With DFT (r2SCAN), we obtain for Ru3CoAl4 (I4/mmm) (+1% biaxial strain in the (110) plane) a perpendicular strain ε⊥ along the (110) normal of -0.771 %.

With DFT (r2SCAN), we obtain for ordered Ta0.5Nb0.5Sn2 (I422) (+3% biaxial strain in the (110) plane) a perpendicular strain ε⊥ along the (110) normal of -1.715 %.

With DFT-PBEsol, we obtain for Ti2CrPt9 (P4/mmm) (-1% biaxial strain in the (110) plane) a perpendicular strain ε⊥ along the (110) normal of 0.851 %.

Calculations on paramelaconite (Cu4O3) (-1.6% biaxial strain in the (110) plane) with DFT (r2SCAN) yield a perpendicular strain ε⊥ along the (110) normal of 2.872 %.